Computed values

compound & symmetry & functional & cell volume per atom [Å3/atom] \\
\hline
Zn3Al3Si2TaO14 & P321 & MACE-MPA-0 (machine-learned potential) & 11.1 \\
BiScBa$_{2}$O$_{6}$ & Fm-3m, cubic & PBEsol & 14.6 \\
Sc3RhRu2Ge3 & Amm2 & SevenNet-l3i5 (machine-learned potential) & 16.7 \\
GaSeTe & P1, triclinic & rev-vdW-DF2 & 27.3 \\
SbInPAs & R3m, rhombohedral & rev-vdW-DF2 & 30.3 \\
Ni$_{5}$PdTe$_{6}$Se$_{2}$ & R3m, rhombohedral & r2SCAN & 21.2 \\
SnCu$_{2}$Pd$_{2}$ & C2/m, monoclinic & r2SCAN & 14.8 \\
Au2Cu3NiIn2 & Amm2 & MACE-MPA-0 (machine-learned potential) & 15.9 \\